{"compound": "fluorinated monoclinic HfO2(001) with 7.6 × 10¹⁴ bridging F atoms/cm²", "system": "surface O atom (bonded to 2 Hf, and to B of the adsorbate; 0.1 Å below the adsorbate-free surface's top heavy atom) beside intact adsorbed BCl3, coverage 0.95 per nm²", "method": "r²SCAN ΔSCF on r²SCAN+rVV10 geometries", "remark": "its lab check passed, but had no case like this; one of several forms of this termination; the surface is metastable, as it has a lower form; partly dissociated, with a bond stretched by over 18%", "O 1s core-level binding energy (CLBE, from the surface's pre-adsorption vacuum level, aligned to one measured peak) [eV]": 537.20, "O 1s binding energy shift relative to the substrate peak [eV]": 0.76, "initial-state term of ΔE_B(O 1s) relative to the substrate line [eV]": 0.17, "O 1s XPS shift due to final-state effects, measured from the substrate's own peak [eV]": 0.59}
{"compound": "SiO2(0001) (α-quartz, 9.7 geminal silanols/nm²)", "system": "surface O atom (bonded to H and Si, and to S of the adsorbate; donating an H bond to O; 0.2 Å below the adsorbate-free surface's top heavy atom) beside adsorbed atomic S, coverage 0.70 per nm²", "method": "r²SCAN ΔSCF on r²SCAN+rVV10 geometries", "remark": "its lab check passed, but had no case like this; at best metastable, as a reacted form is lower", "O 1s core-level binding energy (CLBE, from the surface's pre-adsorption vacuum level, aligned to one measured peak) [eV]": 539.51, "O 1s binding energy shift relative to the substrate peak [eV]": 1.51, "initial-state term of ΔE_B(O 1s) relative to the substrate line [eV]": 1.77, "O 1s XPS shift due to final-state effects, measured from the substrate's own peak [eV]": -0.26}
{"compound": "amorphous Al2O3 with 7.2 OH per nm²", "system": "surface O atom (bonded to H and 2 Al; donating an H bond to O; 2.5 Å below the adsorbate-free surface's top heavy atom) beside intact adsorbed W(CO)6, coverage 0.90 per nm²", "method": "HSE06 ΔSCF on r²SCAN+rVV10 geometries", "remark": "its lab check passed, but had no case like this; one small patch, and a learned potential made the glass; the surface is metastable, as it has a lower form; a bond of the surface opens", "O 1s core-level binding energy (CLBE, from the surface's pre-adsorption vacuum level, aligned to one measured peak) [eV]": 537.71, "O 1s binding energy shift relative to the substrate peak [eV]": 1.72}